At the DFT-PBE level, a nanosheet of BiSbS3 (+0.8% biaxial strain in its plane) shows a conduction band minimum below the vacuum level of 5.09 eV. According to PW91, Li2CaGeO4 in #121 (-0.5% biaxial strain in the (001) plane) has a conduction-band effective mass of 0.48 m₀.